Computed values

Si, B in an interstitial position, charge 0, spin 1/2, about Cs symmetry, nucleus: Si with 4 Si at 2.32 to 2.38 Å, 4.58 Å from the atom with the most spin by r2SCAN on HSE06 geometries (remark: this charge is never the stable one) => site spin magnetisation (Voronoi-cell integration) 0.031 electrons
H loss from SiH<sub>3</sub>N(C(CH<sub>3</sub>)(NCH<sub>3</sub>))(CH<sub>3</sub>)* to give SiH<sub>2</sub>N(C(CH<sub>3</sub>)(NCH<sub>3</sub>))(CH<sub>3</sub>)* + H* on the Ru/Si-terminated (110) facet of RuSi (CsCl prototype) by r2SCAN+rVV10//rev-vdW-DF2 (remark: the same calculation in rev-vdW-DF2 missed its lab check; it probably has a faster way to split; no saddle was found on the path) => E<sub>max</sub>(proposed path) − E(adsorbed reactant) 0.31 eV, E<sub>a</sub>,app along the proposed path (gas-phase reactant as reference) -2.19 eV
methyl-terminated OSG (SiCOH) with Me/Si ≈ 0.67 (Si<sub>27</sub>C<sub>18</sub>O<sub>45</sub>H<sub>54</sub> cell), one triplet O2 molecule, guest stationary in the most stable position of one cell, its centre 2.36 Å from the nearest atom of the empty glass, nearest guest–host pair O–H at 2.52 Å by r2SCAN+rVV10 (remark: the glass is a bond-switching model; the search can miss sites where the gas takes an electron or reacts) => harmonic vibrational frequency of the guest's highest mode with the glass atoms frozen 1640 1/cm, 2nd highest guest harmonic frequency in the frozen-host approximation 130 1/cm, 3rd highest harmonic vibrational wavenumber of the guest in the rigid glass 110 1/cm, rigid-host harmonic frequency ω of guest mode 4 (in descending order of frequency) 90 1/cm, rigid-host harmonic frequency ω of guest mode 5 (in descending order of frequency) 70 1/cm, rigid-host harmonic frequency ω of guest mode 6 (in descending order of frequency) 50 1/cm
β-Si<sub>3</sub>N<sub>4</sub> (P6<sub>3</sub>/m), vanadium at the Si position, minimum-energy configuration at every charge state by DD-r2SCAN (remark: not checked against measurements) => trap level E<sub>t</sub> − E<sub>v</sub> (+1/0) 1.49 eV, pressure coefficient of ε(+1/0) − E<sub>V</sub> 13 meV/GPa, d[E<sub>C</sub> − ε(+1/0)]/dP 1 meV/GPa
neutral V atom interacting with a neutral Mn atom in vacuum, head-on approach along the lowest potential curve found, at the stated c.m. energy by scalar-relativistic CCSD(T) (remark: not checked against measurements) => r<sub>min</sub> at 30 eV 1.075 Å, r<sub>min</sub> at 100 eV 0.872 Å, r<sub>min</sub> at 300 eV 0.687 Å, r<sub>min</sub> at 1000 eV 0.507 Å, r<sub>min</sub> at 3000 eV 0.3415 Å
stepwise complex formation [CuF<sub>3</sub>(H<sub>2</sub>O)]⁻ + F⁻ ⇌ [CuF<sub>4</sub>]²⁻ + H<sub>2</sub>O in water by ωB97M-V/SMD//B3LYP-D4 with no outer waters (remark: this method missed its lab check; the method's mean absolute error on like measurements is 8.1 log units) => log10 of the stability constant at 25 °C 6.9, ΔG°_rxn(25 °C) -39.3 kJ mol⁻¹
alpha-cristobalite SiO<sub>2</sub> (101) surface, single silanol coverage 4.9 /nm², reaction O-SiH3* + NH3 → O-SiH2(NH2)* + H2 (co-reactant's ligand exchange; following O-H* + SiH3(NiPr2) → O-SiH3* + HNiPr2; the grafted Si is bonded to one O of the surface), 1.63 nm² surface cell by HSE06-D3(BJ)//r2SCAN+rVV10 (remark: r2SCAN+rVV10 missed its lab check on barriers; a higher saddle may lie on the way) => activation barrier relative to the adsorbed state 1.27 eV, energy of the transition state above the separated reactants 0.56 eV, energy barrier of the reverse surface reaction, from adsorbed products 1.47 eV
t-Hf<sub>0.5</sub>Zr<sub>0.5</sub>O<sub>2</sub> (110) slab in vacuum (P42/nmc, 6 cation layers), orientation given in the axes of a 3.6 × 3.6 × 5.2 Å cell, Hf planes alternating with Zr planes, 2 HCl per surface, in-plane cell area 26 Å² by one-shot HSE06 on r2SCAN+rVV10 orbitals and geometries (remark: this method missed its lab check; it may have no barrier to the lower form; sensitive to the arrangement of H; only metastable; the k-mesh can miss a band edge) => IP (bulk VBM, average of both sides) 9.59 eV
diffusion of the Si self-interstitial along the coincidence interface of B20 CoSi(001) with Ta-terminated WC-type TaN(0001), 8:21 coincidence cell, rotation angle 0°, TaN strained by -0.5% and -1.5% by PBEsol (remark: the same calculation in r2SCAN missed its lab check; an idealized interface; a path might leave an antisite behind; not relaxed in its magnetic state; the interface was relaxed in a higher electronic state) => barrier height for diffusive migration along [100] 2.00 eV, barrier height for diffusive migration along [010] 2.00 eV
fluorinated α-Al<sub>2</sub>O<sub>3</sub>(0001) with 15.3 F/nm², reaction Al(Me2amd)* + 2 F* → Al vacancy + AlF2(Me2amd)(g) (Me2amd = N,N'-dimethylacetamidinate) at a top Al atom (originally bonded to 3 O and 3 F), 1.37 nm² surface cell by ωB97M-V//r2SCAN+rVV10 (remark: not checked against measurements) => etch product desorption energy 2.18 eV
Ge–H bond rupture by H2O attack on the Ge model cluster GeH(GeH<sub>3</sub>)(OH)–H in liquid water, microsolvated by 3 additional waters, in pure water, direct adduct-free channel by PBE0-D3(BJ)/SMD//B3LYP-D4 (remark: this method missed its lab check; ωB97M-V's barriers for Ge and SiGe are far above those from measured etch rates) => ΔG‡(25 °C, largest rise from reactants or any earlier minimum) 150.5 kJ mol⁻¹, log10 of the Eyring rate constant per bond (s⁻¹) in pure water at 25 °C -13.6
gaseous Si(NMe2)2(OMe), name: bis(dimethylamido)(methoxo)silicon by ωB97X-D3(BJ) => E<sub>ZPE</sub> 5.694 eV